Simulation summary

A Ga atom (neighbours O at 1.86, 1.87, 1.88 and 1.88 Å; nearest metal Ga at 2.68 Å; 2.51 Å from the defect) at an O vacancy (charge +2; the missing O was bonded to 2 Ga and 1 Zn; nearest metals Ga at 2.5 Å, Ga at 2.9 Å, Zn at 3.0 Å, Ga at 3.6 Å and In at 3.8 Å) in InGaZnO$_{4}$ in a low-density amorphous state at 4.75 g/cm³ was studied in r2SCAN ΔSCF (remark: not checked against measurements; a learned potential made the glass; without the cell's charged background, about 0.2 eV higher per unit of positive charge), where its Ga 2p chemical shift in binding energy, referenced to the average of all Ga sites in the defect-free film equals 0.77 eV. Within HSE06 ΔSCF on r2SCAN geometries, a Ga atom (with a share of the trapped electrons; neighbours O at 1.86, 1.88 and 1.95 Å; nearest metal Zn at 2.34 Å; 2.62 Å from the defect) at interstitial H (charge -1; as a hydroxyl; nearest metals Zn at 2.3 Å, Zn at 2.4 Å, Ga at 2.5 Å, Ga at 2.6 Å and In at 2.6 Å) in a-InGaZnO (In:Ga:Zn = 3:1:1) (remark: not checked against measurements; a learned potential made the glass; it may ionize in a larger cell; metals trap two of the electrons, and in HSE06 such forms are almost never as stable as charge +1; without the cell's charged background, about 0.2 eV higher per unit of positive charge) is found to have a Ga 2p chemical shift in binding energy, referenced to the average of all Ga sites in the defect-free film of -0.75 eV. A Ga atom (neighbours O at 1.87, 1.92 and 2.02 Å; H at 1.55 Å; nearest metal Zn at 2.82 Å; 1.55 Å from the defect) at an O vacancy holding one H (charge +1; as H on metal; the missing O was bonded to 2 Ga and 1 Zn; nearest metals Ga at 1.7 Å, Zn at 2.9 Å, Ga at 3.0 Å, Zn at 3.4 Å and Zn at 3.4 Å) in a-Ga-Zn-O (cation ratio Ga:Zn = 1:2) was studied in HSE06 ΔSCF on r2SCAN geometries (remark: not checked against measurements; a learned potential made the glass; without the cell's charged background, about 0.2 eV higher per unit of positive charge), where its Ga 2p chemical shift in binding energy, referenced to the average of all Ga sites in the defect-free film equals 0.21 eV. A Ga atom (with a share of the trapped electrons; neighbours O at 1.94, 2.01 and 2.02 Å; nearest metal Zn at 2.72 Å; 1.62 Å from the defect) at an O vacancy (charge 0; the missing O was bonded to 1 Ga and 3 Zn; nearest metals Ga at 1.6 Å, Zn at 1.8 Å, Zn at 2.5 Å, Zn at 2.7 Å and Ga at 3.6 Å) in a-Ga-Zn-O (cation ratio Ga:Zn = 1:1) was studied in LAK ΔSCF on r2SCAN geometries (remark: not checked against measurements; a learned potential made the glass), where its Ga 2p chemical shift in binding energy, referenced to the average of all Ga sites in the defect-free film equals -0.67 eV. Within r2SCAN ΔSCF, N in an interstitial position (N$_\text{i}$) in monoclinic Ga$_{2}$O$_{3}$ (charge +3, atom: Ga with 5 O at 1.89 to 2.04 Å, 4.1 Å from the defect) (remark: such values missed their lab check, which had only other elements; metastable, as the same atoms form a lower defect) is found to have a ΔE$_{B}$(Ga 2p) relative to the same site in the perfect lattice of 1.29 eV, a Ga 2p binding energy minus its site-averaged value in the defect-free lattice of 1.25 eV, an initial-state Ga 2p binding-energy shift with respect to the corresponding site in the pristine crystal of 1.35 eV and a final-state contribution to the Ga 2p core-level shift relative to the same site in the perfect crystal of -0.06 eV. Within HSE06 ΔSCF on r2SCAN geometries, a Ga atom (neighbours O at 1.83, 1.85 and 1.86 Å; H at 1.70 Å; nearest metal Ga at 2.99 Å; 1.7 Å from the defect) at an O vacancy holding one H (charge +1; as H on metal; the missing O was bonded to 1 In and 2 Ga; nearest metals Ga at 1.7 Å, Ga at 1.9 Å, In at 2.2 Å, Ga at 3.4 Å and In at 3.4 Å) in amorphous In-Ga-Zn oxide (In:Ga:Zn = 1:4:1) (remark: not checked against measurements; a learned potential made the glass; without the cell's charged background, about 0.2 eV higher per unit of positive charge) is found to have a Ga 2p chemical shift in binding energy, referenced to the average of all Ga sites in the defect-free film of 0.72 eV. Within HSE06 ΔSCF on r2SCAN geometries, a Ga atom (with a share of the trapped electrons; neighbours O at 1.85, 1.90, 2.04 and 2.31 Å; nearest metal Ga at 2.46 Å; 1.59 Å from the defect) at an O vacancy (charge 0; the missing O was bonded to 3 Ga; nearest metals Ga at 1.5 Å, Ga at 1.6 Å, Ga at 2.2 Å, Ga at 3.5 Å and Ga at 3.9 Å) in amorphous In-Ga oxide (In:Ga = 1:5) (remark: not checked against measurements; a learned potential made the glass) is found to have a Ga 2p chemical shift in binding energy, referenced to the average of all Ga sites in the defect-free film of -0.64 eV. Within HSE06 ΔSCF, a Ga atom (bonded to 6 O at 1.94 to 2.10 Å; 7.0 Å into the β-Ga2O3 from the interface) in a stack of amorphous SiO$_{2}$ layer on beta-Ga$_{2}$O$_{3}$(-201) (remark: atoms' shifts narrowly missed their lab check; one small model of the interface) is found to have a Ga 2p core-level shift (CLS) referenced to the mean binding energy within the β-phase Ga$_{2}$O$_{3}$ of -0.06 eV. Within HSE06 ΔSCF on r2SCAN geometries, Zr on Ga's site in wurtzite GaN (P63mc) (charge +1, atom: Ga with 4 N at 1.93 to 1.97 Å, 3.3 Å from the defect) (remark: such values missed their lab check, which had only other elements) is found to have a Ga 2p core-level shift relative to the perfect crystal of 0.46 eV. Within LAK ΔSCF on r2SCAN geometries, a Ga atom (neighbours O at 1.84, 1.92, 1.96 and 1.99 Å; H at 1.80 Å; nearest metal Zn at 2.87 Å; 1.8 Å from the defect) at an O vacancy holding one H (charge +1; as H on metal; the missing O was bonded to 2 In and 1 Ga; nearest metals Ga at 1.8 Å, In at 2.1 Å, In at 2.2 Å, Ga at 3.1 Å and Ga at 3.2 Å) in a-InGaZnO (In:Ga:Zn = 1:3:2) (remark: not checked against measurements; a learned potential made the glass; without the cell's charged background, about 0.2 eV higher per unit of positive charge) is found to have a Ga 2p chemical shift in binding energy, referenced to the average of all Ga sites in the defect-free film of 0.80 eV. Within HSE06 ΔSCF on r2SCAN geometries, a Ga atom (with a share of the trapped electrons; neighbours O at 1.86, 1.88 and 1.89 Å; nearest metal In at 2.74 Å; 1.31 Å from the defect) at an O vacancy holding one H (charge -1; as H on metal; the missing O was bonded to 3 In and 1 Ga; nearest metals Ga at 1.3 Å, In at 1.7 Å, In at 2.6 Å, In at 2.6 Å and In at 3.7 Å) in a-In-Ga-O (cation ratio In:Ga = 3:1) (remark: not checked against measurements; a learned potential made the glass; metals trap two of the electrons, and in HSE06 such forms are almost never as stable as charge +1; without the cell's charged background, about 0.2 eV higher per unit of positive charge) is found to have a Ga 2p chemical shift in binding energy, referenced to the average of all Ga sites in the defect-free film of -0.12 eV. Cu substituting for Ga (Cu$_\text{Ga}$) in ZB GaAs (charge -2, atom: Ga with 4 As at 2.42 to 2.47 Å, 4.0 Å from the defect) was studied in HSE06 ΔSCF on r2SCAN geometries (remark: such values missed their lab check, which had only other elements; one k-point can split like atoms by about 0.3 eV), where its Ga 2p core-level shift relative to the perfect crystal equals -0.58 eV. A Ga atom (bonded to 3 N at 1.93 to 1.94 Å and 1 O at 1.94 Å; 0.9 Å into the GaN from the interface at the Ga face (0001) of GaN) in a stack of SiO2 on the polar faces of GaN was studied in HSE06 ΔSCF (remark: atoms' shifts narrowly missed their lab check; one small model of the interface), where its Ga 2p core-level shift with respect to the mean binding energy in the GaN interior equals 0.33 eV. Within LAK ΔSCF on r2SCAN geometries, a Ga atom (with a share of the trapped electrons; neighbours O at 1.86, 1.94 and 1.95 Å; nearest metal Ga at 2.53 Å; 1.42 Å from the defect) at an O vacancy holding one H (charge -1; as H on metal; the missing O was bonded to 3 Ga; nearest metals Ga at 1.4 Å, Ga at 1.6 Å, Ga at 2.2 Å, Ga at 3.4 Å and Zn at 3.4 Å) in a-Ga-Zn-O (cation ratio Ga:Zn = 2:1) (remark: not checked against measurements; a learned potential made the glass; metals trap two of the electrons, and in HSE06 such forms are almost never as stable as charge +1; without the cell's charged background, about 0.2 eV higher per unit of positive charge) is found to have a Ga 2p chemical shift in binding energy, referenced to the average of all Ga sites in the defect-free film of -0.49 eV. A Ga atom (neighbours O at 1.85, 1.87, 1.89 and 2.08 Å; H at 1.76 Å; nearest metal In at 3.12 Å; 1.76 Å from the defect) at interstitial H (charge -1; as H on metal; nearest metals Ga at 1.8 Å, In at 2.1 Å, Zn at 2.6 Å, Zn at 2.7 Å and In at 3.0 Å) in a-InGaZnO (In:Ga:Zn = 2:1:1) was studied in HSE06 ΔSCF on r2SCAN geometries (remark: not checked against measurements; a learned potential made the glass; usually not the lowest form at this charge; without the cell's charged background, about 0.2 eV higher per unit of positive charge), where its Ga 2p chemical shift in binding energy, referenced to the average of all Ga sites in the defect-free film equals -0.25 eV. Within HSE06 ΔSCF on r2SCAN geometries, a Ga atom (neighbours O at 1.82, 1.83 and 1.91 Å; H at 1.60 Å; nearest metal Zn at 2.97 Å; 1.6 Å from the defect) at interstitial H (charge -1; as H on metal; nearest metals Ga at 1.6 Å, Zn at 2.0 Å, Zn at 2.1 Å, Zn at 3.2 Å and Zn at 3.3 Å) in a-InGaZnO (In:Ga:Zn = 1:3:6) (remark: not checked against measurements; a learned potential made the glass; usually not the lowest form at this charge; without the cell's charged background, about 0.2 eV higher per unit of positive charge) is found to have a Ga 2p chemical shift in binding energy, referenced to the average of all Ga sites in the defect-free film of -0.13 eV.